DFT results

compound	theory	remark	distance to the nearest Ru atom (at the easiest hop's saddle) [Å]	height above the clean surface's outermost atom (at the easiest hop's saddle) [Å]	Bader charge (at the easiest hop's saddle) [e]	magnitude of its Hirshfeld spin moment (at the easiest hop's saddle) [μB]
single Cu adatom on Ru(0001) with Au in a quarter of its top layer	r2SCAN+rVV10	the slab's magnetism may be an artefact; the added element's arrangement is assumed	2.37	1.80	0.18	0.00